DFT results

DD-RSH-CAM with spin-orbit coupling run on wurtsalt ZrZnN2 in P3m1, #156 finished: calculated band gap = 3.37 eV
hybrid DFT (HSE06) run on TiMg7Li8Rb8O16 in P1, #1 finished: calculated band gap = 1.00 eV